Computed values

| formula | system | functional | result |
|---|---|---|---|
| gaseous SeCl(OSiMe3) | name: chloro(trimethylsiloxo)selenium | G0W0@ωB97X-D3(BJ)//ωB97X-D3(BJ) | binding energy of occupied level 1 (counted from the highest, with levels of like energy grouped) 8.8 eV; binding energy of occupied level 2 (counted from the highest, with levels of like energy grouped) 10.8 eV; binding energy of occupied level 3 (counted from the highest, with levels of like energy grouped) 11.1 eV; binding energy of occupied level 4 (counted from the highest, with levels of like energy grouped) 11.8 eV; binding energy of occupied level 5 (counted from the highest, with levels of like energy grouped) 12.1 eV; binding energy of occupied level 6 (counted from the highest, with levels of like energy grouped) 12.3 eV |
| gaseous BF3 | name: boron trifluoride | G0W0@ωB97X-D3(BJ)//ωB97X-D3(BJ) | binding energy of occupied level 1 (counted from the highest, with levels of like energy grouped) 16.0 eV; binding energy of occupied level 2 (counted from the highest, with levels of like energy grouped) 16.8 eV; binding energy of occupied level 3 (counted from the highest, with levels of like energy grouped) 17.2 eV; binding energy of occupied level 4 (counted from the highest, with levels of like energy grouped) 18.9 eV |